DFT results

Compound & Space group & Case & Method & Result \\
\hline
GaS & - & nanosheet, biaxial strain ε$_∥$ = +2.4% & r²SCAN+D4 & strain energy 10.31 meV/atom; mean in-plane 2D stress (positive = tensile) 2.478 N/m \\
ordered Ge$_{0.5}$Si$_{2.5}$N$_4$ & Pm, No. 6 & +1% uniaxial strain parallel to [010] & PET-OMAD-S (machine-learned potential) & strain energy 1.417 meV/atom; uniaxial tensile stress (negative in compression) 4.211 GPa \\
MnFeNi$_2$ & Cmmm, No. 65 & +1.2% biaxial strain parallel to (100) & MEAM (force field) & strain energy 3.157 meV/atom; ⟨σ$_∥$⟩ (tension positive) 3.588 GPa \\
ordered Hg$_{0.5}$Zn$_{0.5}$S & P3m1, No. 156 & ε$_{biax}$ = +1.6% in the (0001) plane, all other strains zero & Stillinger-Weber (force field) & strain energy 6.859 meV/atom; ⟨σ$_∥$⟩ (tension positive) 2.989 GPa \\
Bi4PO4I & C2/m & +2% biaxial strain in the (010) plane, other dimensions held & GGA-PBEsol & strain energy 5.580 meV/atom; ⟨σ$_∥$⟩ (tension positive) 2.307 GPa \\
ordered Cd$_{0.25}$Hg$_{0.75}$Se & P$\bar{4}$3m, No. 215 & -0.5% biaxial strain parallel to (001) & Stillinger-Weber (force field) & strain energy 0.310 meV/atom; ⟨σ$_∥$⟩ (tension positive) -0.355 GPa \\
ordered Al$_{0.75}$In$_{0.25}$P & P$\bar{4}$3m, No. 215 & +1% biaxial strain parallel to (001) & SevenNet-l3i5 (machine-learned potential) & strain energy 1.440 meV/atom; ⟨σ$_∥$⟩ (tension positive) 1.037 GPa \\
HfTi$_2$N$_3$ & P$\bar{3}$m1, No. 164 & ε$_{biax}$ = +1.6% in the (11$\bar{2}$0) plane, all other strains zero & MACE-MPA-0 (machine-learned potential) & strain energy 9.504 meV/atom; ⟨σ$_∥$⟩ (tension positive) 8.909 GPa \\
GaAl$_2$N$_3$ & P3m1, No. 156 & -0.75% biaxial strain parallel to (10$\bar{1}$0) & GGA-PBE & strain energy 1.514 meV/atom; ⟨σ$_∥$⟩ (tension positive) -2.968 GPa \\
W$_2$MoSi$_6$ & C222, No. 21 & ε$_{biax}$ = +1.6% in the (100) plane, all other strains zero & r²SCAN & strain energy 11.88 meV/atom; ⟨σ$_∥$⟩ (tension positive) 8.696 GPa \\
PbBr2 & Cmce & +3% biaxial strain in the (001) plane, other dimensions held & LDA & strain energy 8.064 meV/atom; ⟨σ$_∥$⟩ (tension positive) 1.220 GPa \\
CsKSiF$_6$ & F$\bar{4}$3m, No. 216 & +1.5% uniaxial strain parallel to [110] & GGA-PBEsol & strain energy 0.040 meV/atom; uniaxial tensile stress (negative in compression) 0.228 GPa \\